DFT results

Task: estimate the r²SCAN+U result for Li2PaPuCl8 (space group P-1).
Answer: calculated fundamental gap including spin–orbit effects 0.00 eV

Q: What does r²SCAN give for Hf3RuZn2 (space group P4/mmm)?
A: The calculated fundamental gap including spin–orbit effects is 0.00 eV.